compound & symmetry & case & method & result \\
\hline
Ta3Pt4 & I4/mmm & (110) surface, 9.5 Å film & r2SCAN & avg. NN distance r_NN 2.642 Å; geometric slab thickness excluding atomic radii 7.184 Å; minimum atomic pair distance r_min 2.621 Å \\
tetragonal VPd2Cu (110) surface & P4/mmm & 7.7 Å film & r2SCAN & avg. NN distance r_NN 2.527 Å; geometric slab thickness excluding atomic radii 5.895 Å; minimum atomic pair distance r_min 2.477 Å \\
hexagonal ZrNiCuAl (11-20) surface & P-6m2 & 6.2 Å film & r2SCAN & avg. NN distance r_NN 2.489 Å; geometric slab thickness excluding atomic radii 4.211 Å; minimum atomic pair distance r_min 2.375 Å \\
tetragonal YPt3As (100) surface & I4mm & 6.0 Å film & r2SCAN & avg. NN distance r_NN 2.511 Å; geometric slab thickness excluding atomic radii 6.064 Å; minimum atomic pair distance r_min 2.330 Å \\
tetragonal LuCuAs2 (100) surface & P4/nmm & 7.6 Å film & r2SCAN & avg. NN distance r_NN 2.513 Å; geometric slab thickness excluding atomic radii 6.484 Å; minimum atomic pair distance r_min 2.337 Å \\
LaCoNiP2 & - & (100)-oriented film, about 8 Å thick, with Sc for the outermost La & PBEsol & avg. NN distance r_NN 2.318 Å; z_max − z_min of the atomic positions 5.981 Å; nearest-neighbor distance between a substituted site and the rest of the film 2.770 Å \\
MgAu2Bi & P4/mmm & (110) surface, 9.7 Å film & r2SCAN & avg. NN distance r_NN 2.857 Å; geometric slab thickness excluding atomic radii 7.468 Å; minimum atomic pair distance r_min 2.762 Å \\
CaTlTeI & R3m & sheet, 1 layer & r2SCAN+rVV10 & avg. NN distance r_NN 3.157 Å; z_max − z_min of the atomic positions 5.487 Å; lattice parameter a 4.476 Å \\